Simulation summary

When Ag3Ni (Pm-3m, cubic) is calculated with DFT (PBEsol), the computed bandgap is 0.00 eV.

When ordered MnSb0.5As0.5 (P-6m2, hexagonal) is calculated with DFT (PBEsol), the crystallographic density D_x is 7.542 g/cm^3, the mean NN distance is 2.541 Å, the a-axis length is 3.744 Å, the unit-cell edge length c is 5.560 Å and the Sb-site bond length averaged over the 6 nearest neighbours is 2.633 Å.

When Sn3CuAu2 (Cm, monoclinic) is calculated with DFT (r2SCAN), the a-axis length is 13.11 Å, the length of lattice vector b is 4.314 Å, the unit-cell edge length c is 9.154 Å, the crystallographic density D_x is 10.44 g/cm^3, the mean NN distance is 2.698 Å and the lattice angle β of the conventional cell is 91.50 degrees.

We ran DFT (r2SCAN) on CaCsI2Br (Pmmm, orthorhombic) ((001) plane strained biaxially by +2%) and found that its computed smallest direct gap is 4.206 eV.

We ran PBE+D3(BJ) on B8N5P3 (P3m1) and found that its average volume per atom is 10.3 Å^3/atom.

When InLiSe2 (P-4m2, tetragonal) is calculated with DFT (r2SCAN), the orientationally averaged effective hole mass (harmonic average) is 0.488 m_e.

We ran SevenNet-0 (machine-learned potential) on AlIn2AsSb2 (Imm2, orthorhombic) ((001) plane strained biaxially by -4.5%) and found that its energy difference ΔE with respect to the unstrained lattice is 21.84 meV/atom and its half-trace of the in-plane stress tensor (compression negative) is -2.498 GPa.

We ran SevenNet-l3i5 (machine-learned potential) on ordered Sn0.5Si0.5C (P3m1, trigonal) and found that its elastic tensor component C44 is 84.37 GPa.

We ran DFT (PBEsol) on Sn3Hf3P5N3 (P-6) and found that its crystallographic density D_x is 5.656 g/cm^3, its mean NN distance is 2.213 Å, its a-axis length is 9.945 Å, its unit-cell edge length c is 3.731 Å and its Hf-site bond length averaged over the 2 nearest neighbours is 2.059 Å.

We ran PET-OMat-S (machine-learned potential) on ordered Hg0.5Zn0.5Te (P-4m2, tetragonal) and found that its lowest zone-center optical phonon frequency (negative if imaginary) is 31.73 1/cm.

When Al2Os (Immm, orthorhombic) is calculated with DFT (r2SCAN) (remark: doubtful), the heat of formation is -0.27 eV per atom.

We ran GW (G0W0 from PBE) on CuAu-ordered AlGaAs2 (P-4m2) (+0.5% uniaxial strain along [100]) and found that its computed bandgap is 1.84 eV.